Calculated properties

- CdZnO2 (space group P3m1), on the lattice of MgZnO2: PBEsol ⟨d_NN⟩ 1.926 Å, mean Cd-site bond distance (CN = 4) 2.069 Å